| Formula | Space group | Case | Method | Volume per atom [Å^3/atom] |
|---|---|---|---|---|
| Sr3ZrTi2O9 | P-3m1 | -0.75% biaxial strain in the (11-20) plane | rigid-ion Morse (force field) | 13 |